Calculated properties

Formula  Case  Method  Remark  Result
a shorted capacitor of polar (Pca21) Hf0.5Zr0.5O2 (111) between Pt(111) electrodes  6 cation planes thick, ordered alloy, fcc Pt strained to fit the film, abrupt single-domain model, polarization counted from cubic fluorite, with W in place of all the outermost cations and 1 O added for each outermost cation at its top interface, polarized toward the top interface  PBEsol with a finer k-mesh on r²SCAN+rVV10 geometries  the same calculation in HSE06 missed its lab check; an electrode reconstructed; the film became distorted at an interface  conduction-band offset from the electrode Fermi level (P away from the interface) 2.04 eV; electron injection barrier at the electrode to which the polarization points 1.64 eV; p-type Schottky barrier with polarisation pointing away from the interface 2.06 eV; hole barrier Φh at the interface with positive bound polarization charge 2.45 eV
a shorted capacitor of polar (Pca21) Hf0.5Zr0.5O2 (001) between O-ended RuO2(100) electrodes  8 cation planes thick, ordered alloy, rutile RuO2 strained to fit the film, abrupt single-domain model, polarization counted from cubic fluorite, with 1/2 H added for each outermost cation at its top interface, polarized away from the top interface  LDA on r²SCAN+rVV10 geometries  the same calculation in HSE06 missed its lab check; sensitive to spin  conduction-band offset from the electrode Fermi level (P away from the interface) 2.61 eV; electron injection barrier at the electrode to which the polarization points 1.60 eV; p-type Schottky barrier with polarisation pointing away from the interface 1.36 eV; hole barrier Φh at the interface with positive bound polarization charge 2.36 eV
shorted ZrO2-based FeCAP (Pca21 phase, (001) orientation) with CoSi2(001) electrodes terminated by cobalt  8 cation planes thick, fluorite-type CoSi2 strained to fit the film, abrupt single-domain model, polarization counted from cubic fluorite  PBEsol in Quantum ESPRESSO on r²SCAN+rVV10 geometries  the same calculation in HSE06 missed its lab check  conduction-band offset from the electrode Fermi level (P away from the interface) 1.10 eV; electron injection barrier at the electrode to which the polarization points 2.53 eV; hole barrier Φh at the interface with positive bound polarization charge 1.34 eV
wurtzite ZnO(0001) thin film sandwiched between CoAl(110) electrodes under short-circuit conditions  8 cation planes thick, CsCl-type CoAl strained to fit the film, single domain  r²SCAN+rVV10  the same calculation in HSE06 missed its lab check; an interface reacted; carriers spilled into the film in r2SCAN+rVV10, so barriers and fields reflect a pinned band edge, not the interface  conduction-band offset from the electrode Fermi level (P away from the interface) -0.99 eV; electron injection barrier at the electrode to which the polarization points 0.21 eV; p-type Schottky barrier with polarisation pointing away from the interface 2.18 eV; hole barrier Φh at the interface with positive bound polarization charge 0.97 eV
wurtzite ZnO(0001) thin film sandwiched between MoSi2(110) electrodes under short-circuit conditions  8 cation planes thick, tetragonal MoSi2 strained to fit the film, abrupt single-domain model  r²SCAN+rVV10  the same calculation in HSE06 missed its lab check; the electrode is strained by up to 5.6%; carriers spilled into the film in r2SCAN+rVV10, so barriers and fields reflect a pinned band edge, not the interface  conduction-band offset from the electrode Fermi level (P away from the interface) -0.76 eV; electron injection barrier at the electrode to which the polarization points 0.16 eV; p-type Schottky barrier with polarisation pointing away from the interface 1.94 eV; hole barrier Φh at the interface with positive bound polarization charge 1.03 eV
short-circuited RuAl(110)/Hf0.5Zr0.5O2(001)/RuAl(110) capacitor with a ferroelectric Pca2_1 film  8 cation planes thick, ordered alloy, CsCl-type RuAl strained to fit the film, abrupt single-domain model, polarization counted from cubic fluorite, with 1/2 O removed and 1/2 N added for each outermost cation at its top interface, polarized away from the top interface  HSE06 band edges on the r²SCAN+rVV10 line-up  this method missed its lab check  conduction-band offset from the electrode Fermi level (P away from the interface) 2.06 eV; electron injection barrier at the electrode to which the polarization points 2.07 eV; p-type Schottky barrier with polarisation pointing away from the interface 3.71 eV; hole barrier Φh at the interface with positive bound polarization charge 3.70 eV
MFM capacitor at V = 0 (film: Pca21 Hf0.5Zr0.5O2 (001), both electrodes: Mo (110))  8 cation planes thick, ordered alloy, bcc Mo strained to fit the film, abrupt single-domain model, polarization counted from cubic fluorite, with Zr in place of all the outermost cations at its top interface, polarized away from the top interface  RPBE on r²SCAN+rVV10 geometries  the same calculation in HSE06 missed its lab check  conduction-band offset from the electrode Fermi level (P away from the interface) 1.62 eV; electron injection barrier at the electrode to which the polarization points 1.34 eV; p-type Schottky barrier with polarisation pointing away from the interface 2.53 eV; hole barrier Φh at the interface with positive bound polarization charge 2.82 eV
a shorted capacitor of polar (Pca21) Hf0.5Zr0.5O2 (001) between Ta-ended TaN(111) electrodes  8 cation planes thick, ordered alloy, rock-salt TaN strained to fit the film, abrupt single-domain model, polarization counted from cubic fluorite, with 1/2 N added for each outermost cation at its top interface, polarized toward the top interface  spin-polarized r²SCAN+rVV10 on geometries relaxed without spin  the same calculation in HSE06 missed its lab check; an electrode reconstructed; the film became distorted at an interface  conduction-band offset from the electrode Fermi level (P away from the interface) 1.04 eV; electron injection barrier at the electrode to which the polarization points 0.99 eV; p-type Schottky barrier with polarisation pointing away from the interface 3.55 eV; hole barrier Φh at the interface with positive bound polarization charge 3.60 eV
(001)-oriented polar orthorhombic Hf0.5Zr0.5O2 (space group Pca2_1) between short-circuited titanium-terminated TiN(111) electrodes  8 cation planes thick, ordered alloy, rock-salt TiN strained to fit the film, abrupt single-domain model, polarization counted from cubic fluorite, with 1/2 H added for each outermost cation at its top interface, polarized toward the top interface  PBEsol with a finer k-mesh on r²SCAN+rVV10 geometries  the same calculation in HSE06 missed its lab check  conduction-band offset from the electrode Fermi level (P away from the interface) 0.82 eV; electron injection barrier at the electrode to which the polarization points 1.28 eV; p-type Schottky barrier with polarisation pointing away from the interface 3.24 eV; hole barrier Φh at the interface with positive bound polarization charge 2.78 eV